r2SCAN gives InRh4Ti5 in P4/mmm, #123 a ⟨V_Bader⟩(Ti) of 10.5 Å3, a ⟨V_Bader⟩(Rh) of 20.1 Å3 and a ⟨V_Bader⟩(In) of 24.4 Å3.
r2SCAN predicts that Bi3Ni2Te in C2/m, #12 has a ⟨V_Bader⟩(Ni) of 13.5 Å3, a ⟨V_Bader⟩(Bi) of 29.4 Å3 and a ⟨V_Bader⟩(Te) of 29.4 Å3.
r2SCAN predicts that MgPd2Zn3 in C2/c has a ⟨V_Bader⟩(Mg) of 5.4 Å3, a ⟨V_Bader⟩(Pd) of 20.3 Å3 and a ⟨V_Bader⟩(Zn) of 13.7 Å3.
r2SCAN predicts that Zn3NiSr2 in Pmm2, #25 has a ⟨V_Bader⟩(Sr) of 20.6 Å3, a ⟨V_Bader⟩(Ni) of 24.4 Å3 and a ⟨V_Bader⟩(Zn) of 25.7 Å3.
r2SCAN predicts that CuBaSi3 in I4mm, #107 has a ⟨V_Bader⟩(Ba) of 23.4 Å3, a ⟨V_Bader⟩(Cu) of 15.9 Å3 and a ⟨V_Bader⟩(Si) of 19.2 Å3.
r2SCAN predicts that CaSr8 in I4/mmm, #139 has a ⟨V_Bader⟩(Sr) of 52.5 Å3 and a ⟨V_Bader⟩(Ca) of 78.9 Å3.
r2SCAN gives La4RuIn in F-43m a ⟨V_Bader⟩(La) of 28.6 Å3, a ⟨V_Bader⟩(Ru) of 30.1 Å3 and a ⟨V_Bader⟩(In) of 34.8 Å3.
r2SCAN+rVV10 predicts that Bi4Pd3Ce3 in I-43d, #220 has a ⟨V_Bader⟩(Ce) of 21.7 Å3, a ⟨V_Bader⟩(Pd) of 21.8 Å3 and a ⟨V_Bader⟩(Bi) of 30.6 Å3.
r2SCAN predicts that Ni2CoFe6Y3 in R-3m, #166 has a ⟨V_Bader⟩(Y) of 14.8 Å3, a ⟨V_Bader⟩(Fe) of 15.5 Å3, a ⟨V_Bader⟩(Co) of 16.8 Å3 and a ⟨V_Bader⟩(Ni) of 15.3 Å3.
r2SCAN+U predicts that Mn3TeO6 in R-3, #148 has a ⟨V_Bader⟩(Mn) of 10.7 Å3, a ⟨V_Bader⟩(Te) of 8.5 Å3 and a ⟨V_Bader⟩(O) of 13.6 Å3.
r2SCAN gives Zn2Cu2La2CaSi4 in Immm, #71 a ⟨V_Bader⟩(Ca) of 14.0 Å3, a ⟨V_Bader⟩(La) of 22.0 Å3, a ⟨V_Bader⟩(Cu) of 18.9 Å3, a ⟨V_Bader⟩(Zn) of 15.2 Å3 and a ⟨V_Bader⟩(Si) of 22.5 Å3.
r2SCAN gives VRb2OF5 in I4mm, #107 a ⟨V_Bader⟩(Rb) of 25.1 Å3, a ⟨V_Bader⟩(V) of 5.9 Å3, a ⟨V_Bader⟩(O) of 16.5 Å3 and a ⟨V_Bader⟩(F) of 15.8 Å3.
r2SCAN+U predicts that MnMgLa2O6 in C2/m, #12 has a ⟨V_Bader⟩(La) of 17.3 Å3, a ⟨V_Bader⟩(Mg) of 4.3 Å3, a ⟨V_Bader⟩(Mn) of 6.4 Å3 and a ⟨V_Bader⟩(O) of 11.9 Å3.
r2SCAN gives Ca4LaO10B3 in Cm, #8 a ⟨V_Bader⟩(Ca) of 12.0 Å3, a ⟨V_Bader⟩(La) of 18.5 Å3, a ⟨V_Bader⟩(B) of 1.6 Å3 and a ⟨V_Bader⟩(O) of 16.1 Å3.
r2SCAN+rVV10 predicts that In4SnSe4 in Pa-3 has a ⟨V_Bader⟩(In) of 22.9 Å3, a ⟨V_Bader⟩(Sn) of 33.2 Å3 and a ⟨V_Bader⟩(Se) of 33.9 Å3.
r2SCAN+rVV10 predicts that MnMgTe2 in R3m, #160 has a ⟨V_Bader⟩(Mg) of 7.5 Å3, a ⟨V_Bader⟩(Mn) of 17.4 Å3 and a ⟨V_Bader⟩(Te) of 51.9 Å3.